Simulation summary

DFT-r2SCAN run on Ni5CuGe2 (#55), Si-for-Ge substitution (SiGe), 1 out of 8 finished: energy of substitution = -0.68 eV
PET-MAD-S 1.6 (machine-learned potential) run on AuCu3-type ScGa3, Zn-for-Ga substitution (ZnGa), 1 out of 24 finished: energy of substitution = 0.08 eV
r2SCAN+rVV10 run on Sn3Ge3Si2 (Pmm2), C substituting for Si (next to 2 Ge and 2 Sn), 1 in 8 finished: energy of substitution = 2.49 eV
r2SCAN-L run on HfSn2SiO8 (#119), Ga-for-Si substitution (GaSi), 1 out of 4 (remark: doubtful: it includes the strain energy of another functional's geometry) finished: energy of substitution = 4.99 eV
r2SCAN+D3(BJ) run on orthorhombic WP, Br-for-P substitution (BrP), 1 out of 16 finished: energy of substitution = 4.01 eV
HSE06+D3(BJ) run on Hf2ZrS4Se2 (#156), As-for-Se substitution (AsSe) (next to 3 Hf), 1 out of 8 finished: energy of substitution = 2.63 eV
PET-OMat-S (machine-learned potential) run on In5GaP4Sb2 (#6), Al-for-In substitution (AlIn) (site 1 of 5), 1 out of 10 finished: energy of substitution = -0.50 eV
PET-OMAD-S (machine-learned potential) run on tetragonal Mo5Si3 (#140), Sb-for-Si substitution (SbSi) (next to 8 Mo and 2 Si), 1 out of 18 finished: energy of substitution = 3.11 eV